First-principles data

HfSi<sub>2</sub> contact to ZnTe(110) by r²SCAN with HSE06 band edges (remark: this method failed a lab check: a barrier's change between two contacts on one III–V crystal; this method failed a lab check: a barrier's change between two nitrides or other such compounds on Si or Ge) => electron barrier 0.935 eV, hole barrier 1.02 eV
cubic ZnS(110)/cubic ScNiBi(110) interface by r²SCAN+rVV10 => work of separation 1.03 J/m², shortest distance across 2.28 Å, interface dipole 0.539 eV
rhombohedral SrSn<sub>2</sub>As<sub>2</sub>(0001)/orthorhombic Ag<sub>2</sub>BaSnS<sub>4</sub>(100) interface by r²SCAN+rVV10 => shortest distance across 3.13 Å, interface dipole -0.499 eV
Hg<sub>3</sub>Ca<sub>5</sub> in I4/mcm, #140, (001) face by r²SCAN => work function 3.00 eV
Immm Rb2PtS2(011) on Fm-3m NaCl(100), fit 3 by r²SCAN+rVV10 with HSE06 band edges => valence offset (film less substrate) 3.40 eV, conduction offset (film less substrate) -0.871 eV
hexagonal Cd(0001)/tetragonal Ba<sub>4</sub>As<sub>2</sub>O(101) interface by r²SCAN+rVV10 (remark: this method failed a lab check: work of separation) => work of separation 0.854 J/m²
cubic TmMg(110)/orthorhombic La<sub>2</sub>TiO<sub>5</sub>(010) interface, lattice match 2 by r²SCAN+rVV10 with HSE06 band edges (remark: this method failed a lab check: a barrier's change between two metals on one substrate; 4f levels left out) => electron barrier 0.749 eV, hole barrier 4.35 eV
Fm-3m TbAs(100) on Pnma BaCu2Se2(100) by r²SCAN+rVV10 => shortest distance across 2.35 Å, interface dipole -0.536 eV
Al<sub>x</sub>Ga<sub>1−x</sub>As (x = 0.9375)/Al<sub>0.5</sub>Ga<sub>0.5</sub>As<sub>0.75</sub>P<sub>0.25</sub> heterojunction, coherently strained to (001)-oriented GaAs by HSE06 + spin-orbit coupling => electron barrier from the first layer into the second 0.104 eV, hole barrier from the first layer into the second -0.173 eV, calculated first layer's gap 1.97 eV, calculated second layer's gap 1.90 eV
GaAs/AlAs0.875P0.125 on GaAs(001) by HSE06 + spin-orbit coupling => electron barrier from the first layer into the second 0.0344 eV, hole barrier from the first layer into the second 0.635 eV, calculated first layer's gap 1.30 eV, calculated second layer's gap 1.97 eV
hexagonal InGaO<sub>3</sub>(0001)/monoclinic MnPS<sub>3</sub>(001) interface by r²SCAN+rVV10 => work of separation 0.260 J/m², shortest distance across 3.00 Å, interface dipole 0.298 eV
cubic SrCl<sub>2</sub>(111)/cubic Mg<sub>2</sub>Si(111) interface by r²SCAN+rVV10 => work of separation 0.364 J/m², shortest distance across 2.61 Å, interface dipole -0.153 eV
Ir(111)/KBr(001) by r²SCAN+rVV10 with HSE06 band edges => electron barrier 2.93 eV
In<sub>0.1875</sub>Al<sub>0.125</sub>Ga<sub>0.6875</sub>As/In<sub>0.5625</sub>Ga<sub>0.4375</sub>As<sub>0.3125</sub>P<sub>0.6875</sub> heterojunction, coherently strained to (001)-oriented GaAs by HSE06 + spin-orbit coupling => electron barrier from the first layer into the second -0.0144 eV, hole barrier from the first layer into the second 0.223 eV, calculated first layer's gap 1.23 eV, calculated second layer's gap 1.44 eV
film of amorphous La<sub>2</sub>Si<sub>2</sub>O<sub>7</sub> on 4H-SiC by dielectric-dependent PBE0 (remark: a learned potential made the glass) => calculated insulator gap 6.75 eV
film of cubic AlSb(110) on tetragonal SnO<sub>2</sub>(101), lattice match 2 by r²SCAN+rVV10 with HSE06 band edges => valence offset (film less substrate) 2.99 eV, conduction offset (film less substrate) 1.70 eV